Computed values

With r2SCAN-L, we obtain for In<sub>2</sub>GaAsBi<sub>2</sub> (space group I-4m2) (same cell size and shape as In<sub>2</sub>GaAsSb<sub>2</sub>) an average DOS within approximately ±0.2 eV of the Fermi level of 0.035 states/eV per atom. Calculations on SrCaAuAl (space group Amm2) with v2-sregTM yield an average DOS within approximately ±0.2 eV of the Fermi level of 0.848 states/eV per atom and a mean Fermi velocity ⟨v<sub>F</sub>⟩ of 4.150 10⁵ m/s. With r2SCAN-L, we obtain for Pt<sub>3</sub>Mg (space group Cmmm) an average DOS within approximately ±0.2 eV of the Fermi level of 0.729 states/eV per atom and a mean Fermi velocity ⟨v<sub>F</sub>⟩ of 4.938 10⁵ m/s. With DFT (LDA), we obtain for Hf<sub>4</sub>AlPb (space group I422) an average DOS within approximately ±0.2 eV of the Fermi level of 0.608 states/eV per atom. With r2SCAN+SOC, we obtain for Mo<sub>2</sub>NbSi<sub>2</sub> (space group P4/mbm) an average DOS within approximately ±0.2 eV of the Fermi level of 0.663 states/eV per atom. With hybrid DFT (HSE06), we obtain for TaNbWRu<sub>3</sub> (space group Pm) an average DOS within approximately ±0.2 eV of the Fermi level of 0.213 states/eV per atom. With hybrid DFT (HSE06), we obtain for Ni<sub>2</sub>CuSn (space group I4/mmm) (+2% isotropic strain within the (001) plane) (remark: doubtful: it relaxed to a cell whose proportions differ from the given one's by over 8%) an average DOS within approximately ±0.2 eV of the Fermi level of 0.380 states/eV per atom, a mean Fermi velocity ⟨v<sub>F</sub>⟩ of 8.819 10⁵ m/s, a strain energy per atom of 0.679 meV per atom and an average in-plane normal stress (+ tensile, − compressive) of -0.064 GPa. Calculations on FeCr2SnO6 (space group R3) with TASK yield an average DOS within approximately ±0.2 eV of the Fermi level of 0.489 states/eV per atom, a spin polarization near E<sub>F</sub> of 100 % and a largest on-site spin moment of 3.927 μB. With DFT-PBEsol, we obtain for the gold copper gallium arsenide Au4CuGaAs (space group P4/mmm) an average DOS within approximately ±0.2 eV of the Fermi level of 0.343 states/eV per atom. Calculations on WMoSn (space group I4/mmm) (-1% biaxial strain in the (001) plane) with DFT (r2SCAN) yield an average DOS within approximately ±0.2 eV of the Fermi level of 0.283 states/eV per atom, a strain energy per atom of 4.163 meV per atom and an average in-plane normal stress (+ tensile, − compressive) of -3.487 GPa. With rSCAN, we obtain for GaBNSb (space group P3m1) an average DOS within approximately ±0.2 eV of the Fermi level of 0.112 states/eV per atom. With DFT-PBEsol, we obtain for Ti<sub>4</sub>Mn (space group I4/m) an average DOS within approximately ±0.2 eV of the Fermi level of 1.184 states/eV per atom, a G<sub>VRH</sub> of 50.03 GPa, a Hill Young's modulus E<sub>H</sub> of 133.5 GPa, a single-crystal elastic constant C11 of 202.1 GPa, a single-crystal elastic constant C12 of 103.1 GPa and a single-crystal elastic constant C13 of 82.42 GPa. Calculations on Co3PtNi2 (space group P3m1) with v2-sregTM yield an average DOS within approximately ±0.2 eV of the Fermi level of 0.980 states/eV per atom, a spin polarization near E<sub>F</sub> of -68.76 % and a largest on-site spin moment of 1.857 μB. Calculations on VRhZn (space group P4/nmm) (biaxially strained by -3% in the (001) plane, cell otherwise fixed) with DFT (r2SCAN) (remark: doubtful: the average over energy may be far from the value at the Fermi level itself, and can even change the other way) yield an average DOS within approximately ±0.2 eV of the Fermi level of 0.556 states/eV per atom. With DFT (r2SCAN), we obtain for TiCu<sub>3</sub> (space group Pm-3m) an average DOS within approximately ±0.2 eV of the Fermi level of 1.199 states/eV per atom, a mean Fermi velocity ⟨v<sub>F</sub>⟩ of 2.742 10⁵ m/s, a spin polarization near E<sub>F</sub> of 41.90 % and a largest on-site spin moment of 0.967 μB. Calculations on Ta<sub>4</sub>WRu<sub>3</sub> (space group P4/mmm) with mBEEF yield an average DOS within approximately ±0.2 eV of the Fermi level of 0.876 states/eV per atom. With hybrid DFT (HSE06), we obtain for PtNi<sub>5</sub> (space group Cmmm) an average DOS within approximately ±0.2 eV of the Fermi level of 0.286 states/eV per atom, a spin polarization near E<sub>F</sub> of -25.58 % and a largest on-site spin moment of 1.000 μB. With DFT-PBEsol, we obtain for Fe2CoGe (space group P4/mmm) (-0.5% biaxial strain in the (100) plane) an average DOS within approximately ±0.2 eV of the Fermi level of 0.886 states/eV per atom, a mean Fermi velocity ⟨v<sub>F</sub>⟩ of 1.855 10⁵ m/s, a spin polarization near E<sub>F</sub> of -60.08 %, a largest on-site spin moment of 2.268 μB, a strain energy per atom of 0.243 meV per atom and an average in-plane normal stress (+ tensile, − compressive) of -0.565 GPa. With vdW-DF3-opt2, we obtain for HfZrNbTe<sub>6</sub> (space group P3m1) (-0.8% isotropic strain within the (0001) plane) an average DOS within approximately ±0.2 eV of the Fermi level of 0.483 states/eV per atom. Calculations on TaV2Mo5 (space group I4/mmm) with DFT (r2SCAN) yield an average DOS within approximately ±0.2 eV of the Fermi level of 0.528 states/eV per atom. Calculations on Co<sub>2</sub>Fe<sub>3</sub> (space group C2/m) (biaxially strained by +2.4% in the (001) plane, cell otherwise fixed) with optB88-vdW yield an average DOS within approximately ±0.2 eV of the Fermi level of 0.830 states/eV per atom, a spin polarization near E<sub>F</sub> of -62.29 % and a largest on-site spin moment of 2.598 μB. With DFT (r2SCAN), we obtain for TaNiCu (space group P-6m2) an average DOS within approximately ±0.2 eV of the Fermi level of 0.658 states/eV per atom, a mean Fermi velocity ⟨v<sub>F</sub>⟩ of 4.578 10⁵ m/s, a Drude plasma energy ħω_p averaged over directions of 5.741 eV, an ab-plane unscreened plasma frequency of 5.239 eV, a free-carrier plasma energy in the c direction of 6.632 eV and an orientation-averaged ρλ product of 7.898 10⁻¹⁶ Ω m². With AM05, we obtain for GaWCN (space group P3m1) (same cell size and shape as AlWCN) an average DOS within approximately ±0.2 eV of the Fermi level of 0.236 states/eV per atom and a mean Fermi velocity ⟨v<sub>F</sub>⟩ of 4.570 10⁵ m/s. Calculations on Li4Co (space group I4/m) with hybrid DFT (HSE06) yield an average DOS within approximately ±0.2 eV of the Fermi level of 0.305 states/eV per atom, a spin polarization near E<sub>F</sub> of 3.06 % and a largest on-site spin moment of 2.232 μB. With DFT (LDA), we obtain for SrMgZn<sub>2</sub>Ge<sub>2</sub> (space group P-3m1) an average DOS within approximately ±0.2 eV of the Fermi level of 0.182 states/eV per atom. Calculations on Mo3W3Pt2 (space group R32) with DFT-PBEsol (remark: doubtful) yield an average DOS within approximately ±0.2 eV of the Fermi level of 0.968 states/eV per atom. Calculations on Pt<sub>3</sub>Ag<sub>2</sub> (space group P-3m1) with DFT (r2SCAN) yield an average DOS within approximately ±0.2 eV of the Fermi level of 0.736 states/eV per atom. With BEEF-vdW, we obtain for NbB (space group Pnma) an average DOS within approximately ±0.2 eV of the Fermi level of 0.226 states/eV per atom. With DFT-PBEsol, we obtain for Sn<sub>2</sub>AsTe (space group R-3m) an average DOS within approximately ±0.2 eV of the Fermi level of 0.564 states/eV per atom, a Drude plasma energy ħω_p averaged over directions of 6.835 eV, an ab-plane unscreened plasma frequency of 7.123 eV, a free-carrier plasma energy in the c direction of 6.218 eV, an orientation-averaged ρλ product of 9.706 10⁻¹⁶ Ω m² and a product of resistivity and electron mean free path in the ab plane of 9.037 10⁻¹⁶ Ω m². Calculations on LuNi4In (space group F-43m) with DFT (r2SCAN) yield an average DOS within approximately ±0.2 eV of the Fermi level of 0.730 states/eV per atom. Calculations on HfSn2Te6 (space group P-3m1) with vdW-DF-cx yield an average DOS within approximately ±0.2 eV of the Fermi level of 0.360 states/eV per atom. Calculations on LaTi<sub>2</sub>Ge<sub>4</sub> (space group I4/mmm) with hybrid DFT (HSE06) yield an average DOS within approximately ±0.2 eV of the Fermi level of 0.314 states/eV per atom.